| crystal | case | theory | remark | result |
|---|---|---|---|---|
| interface between In(101) and HfC(110) | - | r²SCAN+rVV10 | - | interface spacing 2.10 Å |
| interface between Zr(0001) and ScN(001) | - | r²SCAN+rVV10 | this method failed its lab check | interfacial cleavage energy 2.31 J/m²; work of adhesion (limited to the metal's work of cohesion) 2.31 J/m²; wetting angle θ 79 degrees |
| AgGaTe2(110)/InGaSb2(112) [zincblende (110)], fit 2 | - | r²SCAN+rVV10 with dielectric-dependent hybrid r²SCAN band edges | not checked against measurements | valence band offset Ev(AgGaTe2) − Ev(InGaSb2) -0.59 eV; conduction band offset Ec(AgGaTe2) − Ec(InGaSb2) 0.51 eV |
| SrP(10-10) with a Ca2SnO4(010) overlayer | - | r²SCAN+rVV10 | - | work of separation (WoS) 1.47 J/m²; shortest interfacial contact distance 2.28 Å; interface dipole 1.61 eV |
| interface between Nb(110) and B-terminated Ta2B(001) | - | r²SCAN+rVV10 | - | interfacial cleavage energy 5.09 J/m²; work of adhesion (limited to the metal's work of cohesion) 4.96 J/m²; wetting angle θ 0 degrees; interface spacing 1.57 Å |
| P-3m1 CaMg2N2(0001) on P63mc InN(0001)A | - | r²SCAN+rVV10 with HSE06 band edges | - | valence band offset Ev(CaMg2N2) − Ev(InN) 0.43 eV; conduction band offset Ec(CaMg2N2) − Ec(InN) 3.05 eV |
| Sb2S3(100) with a trigonal Si3N4(10-10) overlayer | - | r²SCAN+rVV10 | - | work of separation (WoS) 1.10 J/m²; shortest interfacial contact distance 2.04 Å; interface dipole 0.40 eV |
| Pb in place of Ge or Si at the interface of Si0.5Ge0.5 on Si(110) | 1.19×10¹⁴ per cm² | r²SCAN | the alloy is an ordered stand-in | ΔE_seg (bulk Si → interface) -0.01 eV; dopant energy at the interface relative to that in bulk Si0.5Ge0.5 -0.02 eV; partitioning energy (bulk Si0.5Ge0.5 minus bulk Si) 0.01 eV; shift in band alignment of Si0.5Ge0.5 with respect to silicon -0.01 eV |